First-principles data

SrCd [Pm-3m], In substituting for Cd, 12.5% In by GGA-PBEsol => lattice constant a 3.980 angstrom, mean dopant–neighbour distance over the 8 closest atoms 3.445 angstrom, ΔV/V (per-atom volumes) 0.101 %
trigonal TiSiC2 [P3m1], Fe(Si) (site 4 of 4), 1-in-12 replacement by LAK => total spin magnetic moment of the cell 4 Bohr magnetons, largest single-site spin moment (m_max) 3.241 Bohr magnetons
L12 FeNi3 by EAM (force field) (remark: doubtful: the cell and its end members may not have kept one structure) => enthalpy of mixing ΔH_mix with respect to pure Fm-3m iron and Fm-3m nickel -102.6 meV per atom
monoclinic ordered BiSbSe1.5Te1.5 [Cm], two-dimensional structure, 1L by r²SCAN+rVV10 (remark: doubtful) => E_vac − E_CBM 4.8 eV
cubic Be3Mn [Pm-3m], (111) face, 7.4-Å-thick slab by GGA-PBEsol => electronic DOS in a window of about ±0.2 eV centered on the Fermi energy 0.514 states/eV per atom, near-E_F spin polarization 1.03 %, largest single-site spin moment (m_max) 0.029 Bohr magnetons
monoclinic HgPb2SnS4 [P2/m] by GGA-PBE => cell volume per atom 25 Å³/atom
monoclinic SnPtS3Se [Pm], two-dimensional structure, 2-layer slab by DFT-LDA => average electron effective mass 0.75 mₑ
rhombohedral ordered PbS0.5Te0.5 [R-3m], (11-20) face, 8.9-Å-thick slab by DFT-LDA => IP 4.8 eV
orthorhombic Ge2Si [Pmn21], Sb(Ge) (next to 3 Ge and 1 Si), 1-in-16 replacement by LAK (remark: doubtful: it includes the strain energy of another functional's geometry) => substitution energy E_sub 1.2 eV
monoclinic ordered Sc0.6Al0.4N [C2/m], Y(Sc) (site 2 of 2), 1-in-9 replacement by GGA-PBEsol => substitution energy E_sub 1.2 eV
CdI2-type iron(II) bromide, two-dimensional structure, 3-layer slab by rev-vdW-DF2 => electron work function 5.4 eV
rhombohedral ordered In1.5Ga0.5O3 [R3] by r2SCAN meta-GGA (remark: doubtful: it includes the strain energy of another functional's geometry) => formation energy from the elements -1.9 eV/atom